Computed values

WPd3Cu2 (space group P4/mmm, No. 123), vanadium replacing tungsten, site fraction 1/4
functional: HSE06
remark: doubtful: it includes the strain energy of another functional's geometry
ΔE_sub: -0.6 eV